r2SCAN+U predicts that La2CuMnO6 [C2/m] has an electron effective mass m* of 0.97 m_0.